Simulation summary

With HSE, we obtain for a Ca substitutional on Hf complexed with a Nb substitutional on Hf in monoclinic HfO2 a pairing energy (positive means attraction) for (Ca_{Hf}-Nb_{Hf})^- from Ca_{Hf}^2- + Nb_{Hf}^+ of 0.67 eV, a pairing energy (positive means attraction) for (Ca_{Hf}-Nb_{Hf})^2- from Ca_{Hf}^2- + Nb_{Hf}^0 of 0.14 eV and a pairing energy (positive means attraction) for (Ca_{Hf}-Nb_{Hf})^3- from Ca_{Hf}^2- + Nb_{Hf}^- of -0.39 eV.